DFT results

crystal, symmetry, theory, remark, GaAl2N3–BAl2N3 mixing energy (Imm2 endmembers as reference) [meV atom⁻¹]
GaBAl4N6, "Cm, No. 8", LDA, doubtful: it includes the strain energy of another functional's geometry, 22.52